Calculated properties

When the N_{O}–Y_{La} complex in hexagonal lanthanum(III) oxide (charge 0, spin 1/2, on the O site with 6 La at a mean 2.73 Å, about Cs symmetry, nucleus: La with 6 O at 2.36 to 2.76 Å and 1 N at 2.77 Å, 2.77 Å from the atom with the most spin, mean of 2 alike) is calculated with PBEsol on HSE06 geometries (remark: the isotropic part lacks core polarization), the isotropic ¹³⁹La hyperfine coupling a is 0.03 MHz and the axial ¹³⁹La hyperfine coupling b (A∥ = a + 2b) is 12.3 MHz. When the reaction N-Zr(C5H5)(NMe2)2* + NH3 + NH3 → N-Zr(C5H5)(NH2)(NMe2)* + HNMe2 + NH3 (co-reactant's ligand exchange; following N-H* + ZrCp(NMe2)3 → N-Zr(C5H5)(NMe2)2* + HNMe2; the grafted Zr is bonded to one NH of the surface) on β-Si3N4(0001) (NH2: 6.0/nm², NH: 6.0/nm²) (1.50 nm² cell) is calculated with RPBE//r2SCAN+rVV10 (remark: r2SCAN+rVV10 missed its lab check on barriers), the activation barrier (from the adsorbed state) is 0.79 eV, the transition-state energy (relative to the separated reactants) is 1.09 eV, the reverse barrier (from the adsorbed products) is 0.58 eV and the overall barrier (largest rise from any state to a later one, desorption included) is 1.09 eV. When a Fe_{Ti} center in rutile (titania) (charge -1, spin 5/2, about D2h symmetry, nucleus: O with 3 Ti at 1.95 to 1.98 Å, 4.52 Å from the atom with the most spin, mean of 2 alike) is calculated with DD-PBE0 on HSE06 geometries, the isotropic ¹⁷O hyperfine coupling a is -0.26 MHz, the axial ¹⁷O hyperfine coupling b (A∥ = a + 2b) is -0.18 MHz, the quadrupole coupling eQVzz/h of ¹⁷O is 1.40 MHz and the net spin on the atom (in its Voronoi cell) is 0.003 electrons. We ran HSE06 ΔSCF on r2SCAN+rVV10 geometries on a surface O atom (bonded to H and Zn, and to Mg of the adsorbate; 0.1 Å above the adsorbate-free surface's top heavy atom) beside the adsorbed product of the step O-H* + MgCp2 → O-Mg(C5H5)* + CpH on hydroxylated wurtzite ZnO(10-10) slab with surface densities of 3.0 terminal OH, 3.0 bridging OH and 3.0 H2O per nm² (coverage 0.75 per nm²) (remark: its lab check passed, but had no case like this; the product may have lower forms) and found that its core-level O 1s binding energy (from the vacuum level of the adsorbate-free surface, calibrated to one measured line) is 536.02 eV and its core-level O 1s binding-energy shift (relative to the substrate's own line) is 1.07 eV. We ran DFT-r2SCAN on In on Pd's site in Pd2Si [P-62m] (the lowest of the inequivalent sites, rich limits set by the pure elements or spontaneous vacancies, ignoring other compounds) (remark: not checked against measurements) and found that its solution energy (Pd-rich, In from bulk In) is 1.21 eV and its solution energy (Si-rich, In from bulk In) is 0.18 eV. We ran rev-vdW-DF2 on r2SCAN+rVV10 geometries on one Ar atom on a free-standing trigonal prismatic (1H) MoSe2 monolayer with one top-plane Se atom removed (remark: r2SCAN+rVV10 missed its lab check on the few such cases measured) and found that its adsorption energy (in its physisorption well on the upper side, negative if bound) is -0.135 eV and its adsorption energy (in its physisorption well on the way out below, negative if bound) is -0.085 eV. We ran r2SCAN ΔSCF on r2SCAN+rVV10 geometries on a B atom (bonded to 3 Cl, and to O of the surface) of intact adsorbed BCl3 on amorphous HfO2 with a surface fluorine density of 6.7 nm⁻² (coverage 0.84 per nm²) (remark: not checked against measurements; one small patch, and a learned potential made the glass; the surface is metastable, as it has a lower form) and found that its core-level B 1s binding-energy shift (relative to B bonded to 3 Cl in gaseous BCl3) is -1.42 eV, its initial-state part of the B 1s shift (relative to B bonded to 3 Cl in gaseous BCl3) is 0.00 eV and its final-state (screening) part of the B 1s shift (relative to B bonded to 3 Cl in gaseous BCl3) is -1.42 eV. When thermal ALD of Rh on Rh(111) from Rh(EtCp)(CO)2, then chd (doses: 10 Pa for 2 s then 100 Pa for 10 s, with 5 s purges, chd: 1,3-cyclohexadiene) is calculated with a mean-field microkinetic model on rev-vdW-DF2 (worse than guessing on published processes) (remark: this model missed its lab check; the model has no sink for the precursor's carbon, so any that stays limits growth; no growth of Rh, with solid C favoured; that may be false, as this functional puts deposition too far uphill), the net Rh growth per cycle (200 °C) is 0.0053 atoms/nm² and the net Rh growth per cycle (300 °C) is 0.012 atoms/nm². We ran PBEsol on HSE06 geometries on the Sn_{Ga}–Va_{Ga} complex in GaAs (gallium(III) arsenide) (charge 0, spin 1, about Cs symmetry, nucleus: As with 3 Ga at 2.44 to 2.46 Å, 3.71 Å from the atom with the most spin, mean of 2 alike) (remark: probably depends on the cell's size) and found that its net spin on the atom (in its Voronoi cell) is 0.230 electrons. We ran ωB97M-V/C-PCM//B3LYP-D4 on the aqueous cleavage of the Si-O bond of Si(CH3)(OH)2-OSi(OH)3 (a cluster model of a low-k organosilicate) by two HF (3 further explicit waters, etchant at 1 mol/L, its parts already together, associative path) (remark: this method missed its lab check) and found that its Gibbs energy barrier at 25 °C (largest rise from the reactants or any minimum reached first) is 72.1 kJ/mol and its log10 of the Eyring rate per bond in s⁻¹ (25 °C, 1 mol/L of preassociated etchant) is 0.2. When aqueous-phase scission of the tungsten–oxygen bond in WO2(OH)-OWO2OH (a molecular model for WO3) by H3PO4 (4 further explicit waters, etchant at 1 mol/L, a path on which the metal first binds the new group) is calculated with ωB97M-V/SMD//B3LYP-D4 (remark: this method missed its lab check; includes the metal's uptake of water; the metal may hold too few waters; forms with a further bridge, which can be much lower, were left out), the Gibbs energy of the fourth transition state relative to the separated reactants (W-O breaks, 25 °C) is -11.8 kJ/mol and the Gibbs energy of the product complex relative to the separated reactants (25 °C) is -35.1 kJ/mol. When a Be_{Ni} center in orthorhombic Ni2Si (dinickel silicide) [Pnma] (the lowest of the inequivalent sites, rich limits set by the pure elements or spontaneous vacancies, ignoring other compounds) is calculated with DFT-r2SCAN (remark: not checked against measurements), the solution energy (Ni-rich, Be from bulk Be) is 0.76 eV and the solution energy (Si-rich, Be from bulk Be) is -0.03 eV.